Computed values

r2SCAN meta-GGA run on an O vacancy with added S near the interface of amorphous SiO2 on amorphous InGaZnO4 (model 2), 0.5 Å into the amorphous InGaZnO4 from interface 1 (remark: one site in one model; includes a wider rearrangement of the stack; a lower structure may be missing; not checked against measurements) finished: passivation reaction energy (negative if exothermic) exchanging atoms with orthorhombic S8 (Fermi level at mid-gap of amorphous InGaZnO4) = -0.22 eV, H₂S passivation energy with H₂ as by-product, negative when exothermic, Fermi level mid-gap in amorphous InGaZnO₄ = 0.06 eV